Computed values

aqueous species Ru(C₆H₄O₂)₂(OH)(H₂O)²⁻, octahedral, doublet, ligand bound by 4 phenolic O; ligand, in any protonation state: catecholate
functional: ωB97M-V/SMD//B3LYP-D4 with 12 explicit outer waters
summed IAO partial charge of the outer waters: -0.62 e

[Pb(HSO₄)(H₂O)₆]⁺(aq), pentagonal bipyramidal, singlet, ligand bound by 1 sulfuryl O, protonated at sulfuryl O; ligand, in any protonation state: sulfate
functional: ωB97M-V/SMD//B3LYP-D4 with 12 explicit outer waters
summed IAO partial charge of the outer waters: 0.32 e

aqueous [Pb(HPO4)(H2O)5], pentagonal pyramidal, singlet, ligand bound by 1 phosphoryl O, protonated at phosphoryl O; ligand, in any protonation state: phosphate
functional: ωB97M-V/SMD//B3LYP-D4 with 12 explicit outer waters
summed IAO partial charge of the outer waters: -0.13 e

Pd(C₃H₄N₂)₂(H₂O)₂²⁺ (aq), square planar, singlet, ligand bound by 2 ring N, protonated at ring N ×2; ligand, in any protonation state: imidazole
functional: ωB97M-V/SMD//B3LYP-D4 with 12 explicit outer waters
remark: a structure keeps a stray imaginary mode
summed IAO partial charge of the outer waters: 0.48 e